* HfO2(001) (monoclinic, hydroxylated, 7.6 bridging OH/nm²), band of the O-H stretch of weakly hydrogen-bonded OH bonded to two Hf (one mode per cell) at the reacting site before the step O-H* + O-HfCl3* → (O)2HfCl2* + HCl (earlier: HfCl4 binds at O-H and loses Cl as HCl; one surface proton had also moved), 1.1 nm² per periodic cell: DFT-PBEsol mean length of the bonds involved in the stretch 0.978 Å
* otherwise clean Si(111)-2×2 with adatoms, band of the Ge-H stretch of GeH bonded to three Si (one mode per cell) at the reacting site before the step H* + H* → H2(g) (at an adatom and the nearest rest atom (Si-H and Ge-H)), 1.5 nm² per periodic cell: r²SCAN+rVV10 mean length of the bonds involved in the stretch 1.539 Å, longitudinal interatomic force constant (Cartesian IFC) of the bond 14.9 eV/Å²
* bare iridium (111) substrate, band of the antisymmetric C-H stretch of CH3 bonded to Ir (2 modes per cell) at the reacting site before the step Me* + H* → CH4 (earlier: CH4 dissociates at a bond to H), 1.0 nm² per periodic cell: r²SCAN+rVV10 mean length of the bonds involved in the stretch 1.091 Å, longitudinal interatomic force constant (Cartesian IFC) of the bond 30.5 eV/Å²
* α-cristobalite SiO2(101) with a single-silanol density of 4.9 nm⁻², band of the Si-O stretch of O bonded to Ru and Si (mixed with the bend of OH bonded to Ru and Si; one mode per cell) at the reacting site after the step O-Ru(EtCp)* + N2H4 → O-Ru(NHNH2)* + EtCpH (earlier: Ru(EtCp)(dmpd) binds at O-H and loses dmpd as Hdmpd; dmpd = 2,4-dimethylpentadienyl), 1.6 nm² per periodic cell: r²SCAN+rVV10 (remark: the product may have lower forms) mean length of the bonds involved in the stretch 1.585 Å, longitudinal interatomic force constant (Cartesian IFC) of the bond 31.1 eV/Å², band composition (share of the assigned motion) 55 %
* β-Si3N4(0001) functionalized with NH2 at 6.0/nm² and NH at 6.0/nm², band of the antisymmetric N-H stretch of hydrogen-bonded NH2 bonded to Si (one mode per cell) at the reacting site after the step N-H* + Ru(EtCp)(dmpd) → N-Ru(EtCp)* + Hdmpd (dmpd = 2,4-dimethylpentadienyl), 1.5 nm² per periodic cell: DFT-PBEsol (remark: the product may have lower forms) mean length of the bonds involved in the stretch 1.026 Å
* bare molybdenum (110) substrate, band of the Mo-C stretch of CH3 bonded to In and Mo (one mode per cell) at the reacting site after the step InMe3 → InMe2* + Me*, 1.1 nm² per periodic cell: rev-vdW-DF2 (remark: the product may have lower forms) mean length of the bonds involved in the stretch 2.232 Å
* hydroxylated α-Al2O3(0001) surface with 15.3 bridging OH groups per nm², band of the C-H stretch of CH bonded to two C (5 modes per cell) at the reacting site after the step O-H* + SiPh(OMe)3 → O-SiPh(OMe)2* + MeOH, 1.4 nm² per periodic cell: DFT-PBEsol (remark: the product may have lower forms) mean length of the bonds involved in the stretch 1.096 Å
* GaAs(110) with 1 ML OH atop surface Ga and 1 ML H atop surface As (one per site), band of the Ga-O stretch of O bonded to Ga and Mo (mixed with the skeletal bend at Mo bonded to Cl and three O; one mode per cell) at the reacting site after the step O-H* + MoO2Cl2 → O-MoO2Cl* + HCl, 1.4 nm² per periodic cell: rev-vdW-DF2 (remark: the product may have lower forms) mean length of the bonds involved in the stretch 1.907 Å
* amorphous InGaZnO4 slab bearing 6.9 OH per square nanometer of surface, band of the O-H stretch of OH bonded to Ga (the higher in wavenumber of 2 such; one mode per cell) at the reacting site after the step O-GaMe2* + H2O → O-GaMe(OH)* + CH4 (earlier: GaMe3 binds at O-H and loses Me as CH4), 1.2 nm² per periodic cell: rev-vdW-DF2 (remark: one small patch, and a learned potential made the glass; the product may have lower forms) mean length of the bonds involved in the stretch 0.974 Å
* bare rhodium (111) substrate, band of the C-C stretch of CH bonded to two C and Rh (mixed with the skeletal bend at Rh bonded to two C and 9 Rh; the lower in wavenumber of 2 such; one mode per cell) at the reacting site before the step C5H5* + H* → CpH (earlier: CpH dissociates at a bond to H), 1.0 nm² per periodic cell: DFT-PBEsol mean length of the bonds involved in the stretch 1.470 Å
* GaN(10-10) with 1 ML NH2 atop surface Ga and 1 ML H atop surface N (one per site), band of the Ga-N stretch of NH2 bonded to Ga (mixed with the antisymmetric Ga-N stretch of NH bonded to three Ga; 6 modes per cell), 1.0 nm² per periodic cell: DFT-PBEsol mean length of the bonds involved in the stretch 1.894 Å
* bare aluminum (111) substrate, band of the C-C stretch of CH bonded to two C and Ru (mixed with the bend of CH bonded to two C and Ru; the higher in wavenumber of 2 such; 2 modes per cell) at the reacting site after the step RuCp2 → Ru(C5H5)* + C5H5*, 1.1 nm² per periodic cell: rev-vdW-DF2 (remark: the product may have lower forms) mean length of the bonds involved in the stretch 1.434 Å
* bare ruthenium (0001) substrate, band of the C-C stretch of CH3 bonded to C (mixed with the rock of CH3 bonded to C; the higher in wavenumber of 2 such; one mode per cell) at the reacting site after the step AlMe2(OiPr) → AlMe(OiPr)* + Me*, 1.0 nm² per periodic cell: r²SCAN+rVV10 (remark: the product may have lower forms) mean length of the bonds involved in the stretch 1.516 Å, longitudinal interatomic force constant (Cartesian IFC) of the bond 18.3 eV/Å², band composition (share of the assigned motion) 56 %
* bare copper (111) substrate, band of the antisymmetric Ru-C stretch of CH bonded to two C and Ru (2 modes per cell) at the reacting site after the step RuCp2 → Ru(C5H5)* + C5H5*, 0.9 nm² per periodic cell: r²SCAN+rVV10 (remark: the product may have lower forms) mean length of the bonds involved in the stretch 2.157 Å, longitudinal interatomic force constant (Cartesian IFC) of the bond 6.7 eV/Å², band composition (share of the assigned motion) 74 %
* AlN(10-10) with 1 ML OH atop surface Al and 1 ML H atop surface N (one per site), band of the O-H stretch of weakly hydrogen-bonded OH bonded to Al (one mode per cell) at the reacting site after the step O-H* + SiMe3(NMe2) → O-SiMe3* + HNMe2, 0.9 nm² per periodic cell: DFT-PBEsol (remark: the product may have lower forms) mean length of the bonds involved in the stretch 0.974 Å
* H-terminated In0.5Ga0.5P(001)-(2×2), band of the symmetric C-H stretch of CH3 bonded to Zn (one mode per cell) at the reacting site after the step Zn(CH3)2(g) + H* → ZnCH3* + CH4(g) (at a surface P atom; with one H on each dimer), 1.3 nm² per periodic cell: r²SCAN+rVV10 (remark: the product may have lower forms) mean length of the bonds involved in the stretch 1.092 Å, longitudinal interatomic force constant (Cartesian IFC) of the bond 30.5 eV/Å²